Calculated properties

* Cs$_2$Hg$_6$S$_7$ (space group #102): r²SCAN+rVV10 shear modulus 14 GPa, Young's modulus 37 GPa
* Rb2Te2 (space group Pbam): r²SCAN+rVV10 volume 39 Å³ per atom
* GeNiV (space group #62): r2SCAN net moment 0.0 μB per atom
* Mg$_2$Pd$_3$Y$_3$(0001) surface (space group #193): the study of adsorption in HSE06 (starting from r²SCAN's structures) adsorption energy of CH3 by HSE06 0.04 eV
* NpTaO4 (space group C2/c): HSE06 calculated least direct gap 2.23 eV
* Zr2Mo2C3 (space group C2/m): r²SCAN, quasi-harmonic to first order mean linear thermal expansion at 300 K by r2SCAN 5.3 10⁻⁶/K, mean linear thermal expansion from 300 to 1000 K by r2SCAN 6.4 10⁻⁶/K, mean Grüneisen parameter at 300 K by r2SCAN 1.35, thermal pressure coefficient at 300 K by r2SCAN 3.26 MPa/K
* Co$_4$NaO$_8$ (space group #166): r2SCAN energy of formation -1.3 eV per atom
* Ti3Al2O (space group P4132): HSE06 calculated band gap 0.0 eV